First-principles data

| Formula | Symmetry | Case | Functional | Remark | Result |
|---|---|---|---|---|---|
| gaseous WCl3(OH) | - | name: trichloro(hydroxo)tungsten | binary-encounter-Bethe (BEB) theory on Hartree-Fock orbitals with an ωB97M-V threshold | not checked against measurements; Hartree-Fock's electronic state may differ from DFT's | peak electron-impact total ionization cross section (TICS) 14.7 Å²; position of the maximum in the electron ionisation cross-section 76 eV |
| aqueous-phase ligand exchange [Ni(H2O)6]²⁺ + H2PO4⁻ → [Ni(H2PO4)(H2O)5]⁺ + H2O | - | ligand, in any protonation state: phosphate | r²SCAN-D4/SMD//B3LYP-D4 with 12 explicit outer waters | the same calculation in ωB97M-V/SMD missed its lab check; the method's mean absolute error on like measurements is 1.9 log units | log10 K_assoc at T = 25 °C 2.3 |
| the reaction MoO(OH)Cl2* + H* → MoOCl2* + H2O* on Mo(110) | - | - | r²SCAN+rVV10//rev-vdW-DF2 | the same calculation in rev-vdW-DF2 missed its lab check; the saddle is only one stage's, and another may be higher; DFT didn't follow the whole path; further bonds break past the saddle | activation energy relative to the separately adsorbed reactants 1.61 eV |
| MnP-type RhSi(010) + 1 adsorbed O atom per cell | - | 142 Å² surface supercell | LAK + Boltzmann transport | the same calculation in r2SCAN missed its lab check on pure metals | non-specularity 1 − p of electron scattering (0 if specular) 0.828; dρ/d(1/t) per surface in the thick-film limit, averaged over transport directions 167.84 μΩ cm nm; excess resistivity × film thickness per surface, thick-film limit, for current flow along [100] 289.25 μΩ cm nm; excess resistivity × film thickness per surface, thick-film limit, for current flow along [001] 46.77 μΩ cm nm; diffuse-scattering cross-section of a single defect 18.3 Å²; defect-induced increase in the resistivity-thickness product, scaled to a defect density of 1 nm⁻² 37.17 μΩ cm nm |
| the product complex of the gas-phase protolysis Rh(acac)(cod) + HI → Rh(cod)I + Hacac | - | singlet; Hacac: acetylacetone (enol), acac: acetylacetonate, cod: 1,5-cyclooctadiene | PW6B95-D3(BJ)//ωB97X-D3(BJ) | not checked against measurements | H − H(separated reactants) at 298 K -72.8 kJ/mol |
| amorphous indium gallium zinc oxide with an atomic ratio of In:Ga:Zn = 1:1:2 | - | O atom (bonded to 1 In, 1 Ga and 1 Zn at 1.81 to 2.22 Å), defect-free quenched configuration #1 | HSE06 on r²SCAN geometries | such values missed their lab check; a learned potential made the glass | ¹⁷O quadrupolar coupling constant C_Q 4.70 MHz |
| anatase TiO2 | I41/amd | interstitial Zr, in the lowest form on its migration path | DFT-PBEsol | not checked against measurements | min eig(P_ij), elastic dipole tensor, q = +4, E_F − E_VBM = 0 (positive for expansion) 25.8 eV; intermediate principal component of the defect elastic dipole in charge state +4, Fermi energy at the valence-band maximum, positive for a defect that expands the host 35.9 eV; P_max(q = +4, E_F = E_VBM), largest eigenvalue of the elastic dipole tensor (positive = expansion) 37.6 eV |
| a-InGaZnO4 at a low density of 5.24 g/cm³ | - | Zn atom (bonded to 4 O; 3.47 Å from the defect) at an O vacancy holding one H (charge -1; as H on metal; the missing O was bonded to 1 In, 1 Ga and 1 Zn; nearest metals In at 1.5 Å, Ga at 1.7 Å, Zn at 1.9 Å, Zn at 3.4 Å and Zn at 3.4 Å) | DFT (r2SCAN) | such values missed their lab check; a learned potential made the glass; metals trap two of the electrons, and in HSE06 such forms are almost never as stable as charge +1 | ⁶⁷Zn quadrupole coupling constant (C_Q) 20.3 MHz; quadrupole asymmetry parameter η 0.77 |
| the gas-phase dissociative electron attachment e⁻ + MoCl2Br2 → MoCl2Br⁻ + Br | - | - | ωB97M-V//ωB97X-D3(BJ) | not checked against measurements | thermodynamic threshold (T = 0 K) 0.01 eV |
| a free-standing (100) film of 8 cation layers cut from tetragonal (P42/nmc) ZrO2 | - | indexed on a 3.6 × 3.6 × 5.2 Å cell, bare | one-shot HSE06 on r²SCAN+rVV10 orbitals and geometries | not checked against measurements | bulk energy of the parent phase with respect to monoclinic P21/c bulk 96.6 meV per cation |
| δ-ZnCl2(100) | - | reaction Zn* + 2 Cl* + H(Me2amd)(g) → Zn vacancy + ZnCl(Me2amd)(g) + HCl(g) (Me2amd = N,N'-dimethylacetamidinate) at a top Zn atom (originally bonded to 4 Cl), 1.82 nm² cell | ωB97M-V//r²SCAN+rVV10 | r2SCAN+rVV10 missed its lab check on which materials etch | energy change of the overall reaction per etched atom 3.04 eV |
| non-crystalline In-Ga oxide of metal composition In:Ga = 1:5 | - | O atom (bonded to 3 Ga at 1.85 to 2.03 Å), defect-free quenched configuration #2 | DFT (r2SCAN) | such values missed their lab check; a learned potential made the glass | ¹⁷O quadrupolar coupling constant C_Q 5.62 MHz; quadrupole asymmetry parameter η 0.62 |
| the reaction CH3CH(CH2)NCHCHNCH(CH3)CH3* → CH3CH(CH3)NCHCHNC(CH2)CH3* + H* on Ni-terminated δ-Ni2Si(100) (axes b < a < c) | - | - | rev-vdW-DF2 | not checked against measurements | reaction energy for separately adsorbed reactants and products -0.37 eV |
| one Rh adatom on Rh(111) with substitutional Sb at x = 0.25 in the first atomic layer | - | - | transition-state theory on RPBE with PBEsol's prefactor | not checked against measurements; the added element's arrangement is assumed | k_hop per path along the easiest direction (T = 25 °C) 9.3e+09 s⁻¹; k_hop per path along the easiest direction (T = 100 °C) 2.7e+10 s⁻¹ |
| the gas-phase dissociative ionization e⁻ + BHCl → BH⁺ + Cl + 2 e⁻ | - | - | r²SCAN-D4//ωB97X-D3(BJ) | not checked against measurements | thermodynamic threshold (T = 0 K) 14.33 eV |
| gaseous IrCl3 | - | name: iridium trichloride | PBE0-D3(BJ)//ωB97X-D3(BJ) | - | ΔE(triplet → singlet) excluding zero-point energy 0.27 eV |
| gas-phase reaction Ta(NtBu)Cl3 → Ta(NtBu)Cl2 + Cl | - | - | a collision-limit estimate on r²SCAN-D4//PBE0-D3(BJ) | not checked against measurements | log₁₀ of the upper-bound high-pressure-limit rate coefficient in s⁻¹ at 200 °C -34.7; log₁₀ of the upper-bound high-pressure-limit rate coefficient in s⁻¹ at 300 °C -25.5; log₁₀ of the upper-bound high-pressure-limit rate coefficient in s⁻¹ at 400 °C -19.0 |
| bare Cu(111) versus amorphous SiO2 with 4.1 OH per nm² | - | initial uptake of (cyclopentadienyl)tris(dimethylamido)hafnium after the inhibitor acetylacetone (enol) (100 Pa; a layer with a one-molecule gap in each cell wherever it stays), precursor at 10 Pa | transition-state theory on optB88-vdW//r²SCAN+rVV10 (no better than guessing on published processes) | r2SCAN+rVV10 missed its lab check on sticking probabilities; first steps on ideal surfaces, not a film's selectivity; one patch of a glass that a learned potential made; the slab has a lower form; this approach missed its lab check on selectivity; uptake on Cu(111) is rough | log10 of the Cu(111)/SiO2 uptake rate ratio at 150 °C -0.1; log10 of the Cu(111)/SiO2 uptake rate ratio at 250 °C -0.8; log10 of the Cu(111)/SiO2 uptake rate ratio at 350 °C -1.6 |
| methylated amorphous SiO2 as a model for SiOCH, with 2.8 Si–CH3 nm⁻² and 1.4 OH nm⁻² | - | methanethiol adsorbed, 1.45 nm² surface unit cell | r²SCAN+rVV10 | not checked against measurements; one patch of a glass that a learned potential made; the slab may have a lower form | non-dissociative adsorption energy (negative if bound) -0.55 eV |
| CH3C adsorbed on Si/Ti-terminated Ti5Si3(0001) | - | - | RPBE//rev-vdW-DF2 | the same calculation in rev-vdW-DF2 missed its lab check; the program warned about an electronic state | formation energy w.r.t. CH4(g) + H2(g) 1.52 eV |
| N-adatom-decorated GaN(0001)-(2×2) covered with H apart from the reacting site | - | reaction SiH3* + H* → SiH4(g) (recombinative desorption) at an adatom and the nearest rest atom (N-SiH3 and Ga-H), surface cell area 1.05 nm² | HSE06-D3(BJ)//r²SCAN+rVV10 | not checked against measurements | reaction energy to the separated products 3.70 eV; reaction energy, final state = products on the surface before desorption 3.09 eV; product desorption energy 0.61 eV |
| AuCu3-type ScGa3 | - | J ∥ [100] on (001), single crystal, Fuchs-Sondheimer-type diffuse surfaces with p = 0 | r²SCAN + a Boltzmann size-effect model | not checked against measurements; its bulk resistivity comes from a calculation that missed its lab check | line resistivity at 295 K (5 nm CD, aspect ratio 1) 32.7 μΩ·cm; line resistivity at 295 K (10 nm CD, aspect ratio 1) 22.5 μΩ·cm; line resistivity at 295 K (20 nm CD, aspect ratio 1) 17.3 μΩ·cm |
| ZnF2 surface with (110) orientation | - | ligand transfer F* + SiCl2(CH3)2 → Cl* + SiFCl(CH3)2, which hands Cl to a top Zn atom (originally bonded to 5 F), surface unit cell of 1.65 nm² | ωB97M-V//r²SCAN+rVV10 | r2SCAN+rVV10 missed its lab check on barriers | E_a from the adsorbed state 0.83 eV; apparent activation barrier relative to the separated reactants -0.23 eV; reverse reaction barrier with the products still adsorbed 0.77 eV; maximum energy climb along the path through desorption, from any state to a later one 0.83 eV |
| unimolecular decomposition TeCl4⁻ → Cl⁻ + TeCl3 in vacuum | - | - | ωB97M-V//ωB97X-D3(BJ) | not checked against measurements | reaction energy for dissociation at 0 K 2.19 eV |